Gd1 La1 Mg2 Pt4 Sc4 (C2/m) by r²SCAN => average DOS within approximately ±0.4 eV of the Fermi level 0.734 states/eV per atom, spin polarization near the Fermi level -1.02 %, maximum zone-centre phonon frequency ω_max of the modelled cell 302.7 cm^-1, highest spin moment of any atom 7.235 μB, enthalpy of mixing ΔH_mix from the P3̄m1 end members MgLaSc₂Pt₂ and MgGdSc₂Pt₂ 3.464 meV/atom
Ca2 Hf1 Ir4 Zr3 (C222) by GGA-PBEsol => v_L (polycrystal) 4.190 km s⁻¹, transverse acoustic velocity v_T in polycrystalline form 1.851 km s⁻¹, θ_D from elastic constants 222.6 K
Na2 Ni1 Sn1 Te4 (I4̄) by HISS+SOC => conduction-band effective mass 0.50 mₑ
Al2 Pd1 Y1 (Cmcm) by r²SCAN => cell volume per atom 19.0 Å³ per atom
Mg1 O6 Zn5 (P3̄m1), +0.5% uniaxial strain parallel to [0001] by HSE06+BSE => real part of the complex refractive index at 589 nm with excitonic effects 2.101
Sc3 Zr1 (Pm3̄m) by MACE-MPA-0 (machine-learned potential) => cell volume per atom 23.8 Å³ per atom
In1 Lu2 (P6₃/mmc) by HSE06 => lowest zone-center optical phonon frequency (negative if imaginary) 49.03 cm^-1
Ga1 Mn2 Ta1 (P4/mmm) by GGA-PBEsol => net magnetization 0.52 Bohr magnetons per atom
O3 Se1 Si2 (C2) by PET-MAD-S 1.6 (machine-learned potential) => θ_D from elastic constants 410.0 K
Ba1 Cl3 Cs1 (P4/mbm) by DD-PBE0 => theoretical E_g 8.28 eV
Mo3 Ta1 (Immm) by HSE06 => average DOS within approximately ±0.2 eV of the Fermi level 0.366 states/eV per atom, Fermi-surface average of v_F 8.614 10⁵ m/s
S2 Sc3 (R3̄m) by LDA => E_form -1.70 eV atom⁻¹
I4 Nb1 Zn1 (C2/m) by HISS => theoretical E_g 0.00 eV
Al1 C1 La1 O1 (P6₃mc) by HSE12s => theoretical min. direct gap 2.288 eV
Al4 Fe1 Ni3 (P4/mmm), biaxially strained by -2.4% in the (100) plane by HSE06 => cell volume per atom 11.4 Å³ per atom
SrCaBiI (R3m) by r²SCAN => cell volume per atom 38.7 Å³ per atom